Simulation summary

alpha-Al2O3, V_Al-Ge_Al, charge -1, spin 1/2, about C1 symmetry, nucleus: Al with 6 O at 1.86 to 1.94 Å, 1.89 Å from the atom with the most spin
functional: DD-PBE0 on HSE06 geometries
remark: the isotropic part lacks core polarization
isotropic ²⁷Al hyperfine coupling a: -20.0 MHz
axial ²⁷Al hyperfine coupling b (A∥ = a + 2b): 1.14 MHz

alpha-GaN, V_Ga-Al_Ga, charge -1, spin 1, about C1 symmetry, nucleus: Al with 4 N at 1.80 to 1.92 Å, part of the defect, 3.87 Å from the atom with the most spin
functional: DD-PBE0 on HSE06 geometries
remark: the isotropic part lacks core polarization
isotropic ²⁷Al hyperfine coupling a: -1.95 MHz
axial ²⁷Al hyperfine coupling b (A∥ = a + 2b): 0.20 MHz

wurtzite AlN (P63mc), V_N-C_N, charge -1, spin 1/2, about Cs symmetry, nucleus: Al with 4 N at 1.87 to 1.89 Å, 5.95 Å from the atom with the most spin
functional: PBEsol on HSE06 geometries
remark: the isotropic part lacks core polarization
isotropic ²⁷Al hyperfine coupling a: 21.9 MHz
axial ²⁷Al hyperfine coupling b (A∥ = a + 2b): 1.74 MHz

low quartz (SiO2), F_O-Al_Si, charge -1, spin 1/2, about C1 symmetry, nucleus: Al with 3 O at 1.71 to 1.73 Å and 1 F at 1.76 Å, part of the defect, 2.97 Å from the atom with the most spin
functional: HSE
remark: this charge is never the stable one; the isotropic part lacks core polarization
isotropic ²⁷Al hyperfine coupling a: 6.47 MHz
axial ²⁷Al hyperfine coupling b (A∥ = a + 2b): 2.49 MHz

β-Ga2O3 (C2/m), O_i-Al_Ga, charge +1, spin 1/2, on the Ga site with 6 O at a mean 2.00 Å, about C1 symmetry, nucleus: Al with 6 O at 1.84 to 1.98 Å, part of the defect, 1.91 Å from the atom with the most spin
functional: DD-PBE0 on HSE06 geometries
remark: the isotropic part lacks core polarization
isotropic ²⁷Al hyperfine coupling a: -6.06 MHz
axial ²⁷Al hyperfine coupling b (A∥ = a + 2b): 1.58 MHz